Computed values

Q: What does r2SCAN+rVV10 give for Sr₂RuC₁₈H₁₈Br₆ (#147)?
A: The energy of formation is -0.41 eV/atom.

Task: estimate the r2SCAN result for La₆O₂₆Sr₂₁ (#1) (remark: only rough, in a semimetal).
Answer: ratio of the second-greatest to the greatest of the three principal plasma energies 0.96

Task: estimate the r2SCAN result for Co₈Fe₄Mn₃Ni (#221).
Answer: largest atomic moment 3.25 μB, magnetisation 2.25 T, size of the spin polarisation at Fermi level 17 % and lead of parallel spins over the best other order 256 meV per magnetic atom

Q: What does TASK give for AgTaO₃ (silver tantalate) (#167)?
A: The calculated excess of the least direct gap over the band gap in TASK is 0.08 eV.